Simulation summary

Q: What does PBEsol ΔSCF on r2SCAN+rVV10 geometries give for an N atom (bonded to 2 C, and to Zr of the surface) of intact adsorbed pyridine on bare monoclinic ZrO2(-111) (coverage 0.75 per nm²) (remark: not checked against measurements)?
A: The core-level N 1s binding-energy shift (relative to N bonded to 2 C in gaseous pyridine) is 0.52 eV.

Task: estimate the r2SCAN ΔSCF on r2SCAN+rVV10 geometries result for an N atom (in C16H42N4Zr; bonded to H, 2 C and Zr; donating an H bond to O) of reacted Zr(NEt2)4 (turned into C16H42N4Zr (with H2 from the slab, on O)) on α-cristobalite SiO2(101) with 4.9 single silanols per nm² (coverage 0.61 per nm²) (remark: not checked against measurements; other products may be lower).
Answer: core-level N 1s binding-energy shift (relative to N bonded to 2 C and Zr in gaseous Zr(NEt2)4) 2.53 eV, initial-state part of the N 1s shift (relative to N bonded to 2 C and Zr in gaseous Zr(NEt2)4) 2.73 eV and final-state (screening) part of the N 1s shift (relative to N bonded to 2 C and Zr in gaseous Zr(NEt2)4) -0.20 eV

Q: What does HSE06 ΔSCF on r2SCAN geometries give for an interstitial Ru atom (Ru_i) in wurtzite gallium mononitride (space group P63mc, hexagonal) (charge +2, atom: N with 4 Ga at 1.98 to 2.06 Å and 1 Ru at 2.25 Å, 2.2 Å from the defect) (remark: such values missed their lab check)?
A: The binding-energy shift of the N 1s photoemission peak from its position in the defect-free material is 1.23 eV.

Q: What does HSE06 ΔSCF on r2SCAN+rVV10 geometries give for an N atom (bonded to 2 C and Hf; one of 2 alike) of intact adsorbed Hf(NMe2)4 on OH-terminated amorphous HfO2 (6.7 OH nm⁻²) (coverage 0.84 per nm²) (remark: not checked against measurements; one small patch, and a learned potential made the glass; at best metastable, as a reacted form is lower; a bond of the surface opens)?
A: The N 1s XPS peak shift in binding energy, with N bonded to 2 C and one Hf in vapor-phase Hf(NMe2)4 set to zero is -0.75 eV.

Q: What does HSE06 ΔSCF on r2SCAN+rVV10 geometries give for an N atom (in C6H18HfN3; bonded to 2 C and Hf; N-C 1.45 Å, N-Hf 2.07 Å) of the adsorbed product of the step N-H* + Hf(NMe2)4 → N-Hf(NMe2)3* + HNMe2 on a-Si3N4 with 4.3 NH2 sites and 4.3 NH sites per nm² of surface (coverage 0.86 per nm²) (remark: not checked against measurements; one small patch, and a learned potential made the glass; the surface is metastable, as it has a lower form; the product may have lower forms)?
A: The N 1s XPS peak shift in binding energy, with N bonded to 2 C and one Hf in vapor-phase Hf(NMe2)4 set to zero is -1.11 eV.

Task: estimate the RPBE ΔSCF on r2SCAN+rVV10 geometries result for an N atom (bonded to 2 C and Si, and to Ru of the surface; one of 2 alike) of intact adsorbed SiH(NMe2)3 on bare RuAl (110) substrate (coverage 1.00 per nm²) (remark: not checked against measurements; at best metastable, as a reacted form is lower; the hole is probably overscreened in this small cell).
Answer: work-function-corrected N 1s BE shift (adsorbate-free surface Φ added) relative to N coordinated to 2 C and one Si in tris(dimethylamino)silane (TDMAS) vapor 0.62 eV

Q: What does r2SCAN ΔSCF on HSE06 geometries give for an N atom (bonded to 3 Ga at 1.88 Å; 5.6 Å from the defect's centre; 0.8 Å into the Al0.25Ga0.75N from the interface at the N face (000-1) of Al0.25Ga0.75N) at an N vacancy (charge -1; 2.3 Å into the amorphous Si3N4 from the interface at the N face (000-1) of Al0.25Ga0.75N) in a stack of Si3N4/Al0.25Ga0.75N structure with polar interfaces (remark: atoms' shifts narrowly missed their lab check; one small model of the interface; includes a wider rearrangement of the stack; a bond of the stack has broken)?
A: The E_B(N 1s) − ⟨E_B⟩(N 1s inside defect-free Al0.25Ga0.75N) is -0.90 eV.

Q: What does r2SCAN ΔSCF on r2SCAN+rVV10 geometries give for an N atom (in C8H24N4Ta; bonded to 2 C and Ta; N-C 1.44 Å, N-Ta 2.07 Å) of reacted Ta(NMe2)5 (split into C8H24N4Ta (on Ru) and C2H6N (on Ru)) on Ru(0001) (clean surface) (coverage 0.99 per nm²) (remark: not checked against measurements; other products may be lower; the hole is probably overscreened in this small cell; a charge-transfer final state, so the main line may lie higher)?
A: The N 1s binding energy plus the adsorbate-free surface's work function, minus the mean 1s binding energy of the inequivalent N atoms bonded to 2 C and Ta in gas-phase Ta(NMe2)5 is 0.16 eV and the final-state (screening) part of the N 1s shift (relative to N bonded to 2 C and Ta in gaseous Ta(NMe2)5, the mean over its unlike such atoms, after adding the adsorbate-free surface's work function) is -1.61 eV.